(2×1)-reconstructed Si(100) carrying one H on every dimer atom, etch step (*Si)SiH3 + *Si-H → *Si-*Si + SiH4(g), where the two that stay were already bonded before the step (SiH4 leaving, with a neighbour's H; once the site has reacted with 2 H2), 1.18 nm² supercell by HSE06-D3(BJ)//r2SCAN+rVV10 with a ωB97M-V cluster correction (remark: r2SCAN+rVV10 missed its lab check on desorption) -> reaction energy to the separated products 1.90 eV